{"compound": "FrFe(SO4)2", "space_group": "P-3", "method": "r²SCAN+U", "magnetization M [μB/atom]": 0.00}
{"compound": "LiUI6", "space_group": "P-31m", "method": "r²SCAN+rVV10", "magnetization M [μB/atom]": 0.00}
{"compound": "Mn3CrO8", "space_group": "R-3m", "method": "r²SCAN+U+rVV10", "magnetization M [μB/atom]": 0.92}
{"compound": "TlIn2NpI6", "space_group": "R3", "method": "r²SCAN+U", "magnetization M [μB/atom]": 0.40}
{"compound": "Na2CrV2Se6", "space_group": "C2/m", "method": "r2SCAN", "magnetization M [μB/atom]": 0.55}
{"compound": "BaAgPuS3", "space_group": "Cmcm", "method": "r²SCAN+rVV10", "magnetization M [μB/atom]": 0.83}
{"compound": "alpha1-chromium(II) diphosphate", "method": "r²SCAN+U", "magnetization M [μB/atom]": 0.00}
{"compound": "BaSr2NbO5", "space_group": "Immm", "method": "r2SCAN", "magnetization M [μB/atom]": 0.00}
{"compound": "C20H12CuN2O4", "space_group": "P21/c", "method": "r²SCAN+rVV10", "magnetization M [μB/atom]": 0.00}
{"compound": "Mn2Fe3Cr(PO4)6", "space_group": "P1", "method": "r²SCAN+U", "magnetization M [μB/atom]": 0.44}
{"compound": "ZrTiZnIn", "space_group": "P4mm", "method": "r2SCAN", "magnetization M [μB/atom]": 0.31}
{"compound": "Ca3MgFe2(CO3)6", "space_group": "P-1", "method": "r²SCAN+U", "magnetization M [μB/atom]": 0.00}
{"compound": "FePd15Cu4", "space_group": "P4/mmm", "method": "r2SCAN", "magnetization M [μB/atom]": 0.00}
{"compound": "Ti3Co2Pt", "space_group": "P4/mmm", "method": "r2SCAN", "magnetization M [μB/atom]": 0.48}
{"compound": "NiSbO2I", "space_group": "P21/m", "method": "r²SCAN+U+rVV10", "magnetization M [μB/atom]": 0.00}
{"compound": "Sr6NiGa", "space_group": "Amm2", "method": "r2SCAN", "magnetization M [μB/atom]": 0.00}
{"compound": "Pt2FeGa", "space_group": "P4/mmm", "method": "r2SCAN", "magnetization M [μB/atom]": 0.00}
{"compound": "Rb2NpI2Br4", "space_group": "C2/m", "method": "r²SCAN+rVV10", "magnetization M [μB/atom]": 0.00}
{"compound": "Sc7CI12", "space_group": "R3", "method": "r²SCAN+rVV10", "magnetization M [μB/atom]": 0.05}
{"compound": "Rb2FeF5", "space_group": "Pnma", "method": "r²SCAN+U", "magnetization M [μB/atom]": 0.00}
{"compound": "Co3FeO8", "space_group": "Cc", "method": "r²SCAN+U", "magnetization M [μB/atom]": 0.08}
{"compound": "FrVI3", "space_group": "P63/mmc", "method": "r²SCAN+U+rVV10", "magnetization M [μB/atom]": 0.00}
{"compound": "PuCu2Si2", "space_group": "I4/mmm", "method": "r2SCAN", "magnetization M [μB/atom]": 0.00}
{"compound": "K2LiMnH6", "space_group": "P-3m1", "method": "r2SCAN", "magnetization M [μB/atom]": 0.20}
{"compound": "Sc4CSe", "space_group": "C2/c", "method": "r2SCAN", "magnetization M [μB/atom]": 0.05}
{"compound": "Rb2TcF7", "space_group": "Pmmn", "method": "r2SCAN", "magnetization M [μB/atom]": 0.00}
{"compound": "YCdCr2O8", "space_group": "I-4m2", "method": "r²SCAN+U", "magnetization M [μB/atom]": 0.08}
{"compound": "Eu2IrH6", "space_group": "Fm-3m", "method": "r2SCAN", "magnetization M [μB/atom]": 1.58}
{"compound": "CoZnSn", "space_group": "Cmcm", "method": "r2SCAN", "magnetization M [μB/atom]": 0.00}
{"compound": "GdHICl", "space_group": "P-3m1", "method": "r²SCAN+rVV10", "magnetization M [μB/atom]": 0.00}
{"compound": "Co5Ni6Pd", "space_group": "Cmmm", "method": "r2SCAN", "magnetization M [μB/atom]": 1.18}
{"compound": "V3W3Al", "space_group": "P-1", "method": "r2SCAN", "magnetization M [μB/atom]": 0.00}